Computed values

CaGe(PO4)2 [C2/m] was studied in DFT-r2SCAN, where its high-frequency relative permittivity equals 2.87, its optical refractive index equals 1.69, its optical birefringence equals 0.025, its normal-incidence reflectance below the band gap equals 0.066, its electronic contribution to the polarizability equals 12.7 Å³ per formula unit and its frequency of the highest polar LO mode equals 1238 cm-1. P-type conduction in BaMgZn2F8 [P-1] was studied in HSE06+SOC, where its 600 K Seebeck coefficient when doped to 1e+18 carriers per cubic centimeter equals 814 μV K⁻¹, its 600 K Seebeck coefficient when doped to 1e+19 carriers per cubic centimeter equals 615 μV K⁻¹, its 600 K Seebeck coefficient when doped to 1e+20 carriers per cubic centimeter equals 418 μV K⁻¹ and its 600 K Seebeck coefficient when doped to 1e+21 carriers per cubic centimeter equals 224 μV K⁻¹. Within r2SCAN+SOC, electron carriers in zinc-blende CdSe is found to have a (PF/τ)_max (300 K) of 1.2 ×10¹⁰ W/(m K² s), a (PF/τ)_max (600 K) of 3.3 ×10¹⁰ W/(m K² s) and a (PF/τ)_max (900 K) of 6.0 ×10¹⁰ W/(m K² s). Within HSE06+SOC, electron carriers in rock-salt TiC [Fm-3m] is found to have a (PF/τ)_max (300 K) of 0.37 ×10¹⁰ W/(m K² s), a (PF/τ)_max (600 K) of 1.6 ×10¹⁰ W/(m K² s) and a (PF/τ)_max (900 K) of 4.0 ×10¹⁰ W/(m K² s).